r2SCAN+rVV10 run on single Cu adatom on the Ta(110) surface alloy with 25 at.% Au in the outermost layer (remark: the added element's arrangement is assumed) finished: shortest distance to an Ta atom at the transition state of the lowest-barrier hop = 2.48 Å, adatom height at the transition state of the easiest hop, relative to the clean surface's outermost atom = 1.88 Å, atoms-in-molecules (AIM) charge at the saddle point of the minimum-barrier hop = -0.19 e, abs(ms) of the adatom from Hirshfeld partitioning, saddle point of the lowest-barrier hop = 0.00 μB
rev-vdW-DF2 run on a single F adatom on bare θ-TaN(0001), ending in Ta finished: adatom–Ta bond length (shortest) at the most stable site = 2.21 Å, elevation above the unadsorbed surface's outermost atom at the energetically lowest site = 1.37 Å, Bader charge at the lowest-energy site = -0.76 e, magnitude of the Hirshfeld atomic spin population N↑ − N↓ of the adatom at the minimum-energy site = 0.00 μB
r2SCAN+rVV10 run on single Ru adatom on the Cu(100) surface alloy with 25 at.% Ta in the outermost layer (remark: the adatom is metastable, as it's lower once it enters or rearranges the surface; the adatom is partly embedded, or the surface buckles under it; the added element's arrangement is assumed) finished: adatom–Ta bond length (shortest) at the most stable site = 2.20 Å, elevation above the unadsorbed surface's outermost atom at the energetically lowest site = 1.32 Å, Bader charge at the lowest-energy site = -0.40 e, magnitude of the Hirshfeld atomic spin population N↑ − N↓ of the adatom at the minimum-energy site = 0.00 μB
DFT-PBEsol run on isolated Rh adatom on Rh(111) with 0.25 ML of Ta substituted into the surface layer (remark: the added element's arrangement is assumed) finished: adatom–Ta bond length (shortest) at the most stable site = 2.35 Å, elevation above the unadsorbed surface's outermost atom at the energetically lowest site = 1.89 Å, Bader charge at the lowest-energy site = -0.26 e, magnitude of the Hirshfeld atomic spin population N↑ − N↓ of the adatom at the minimum-energy site = 0.00 μB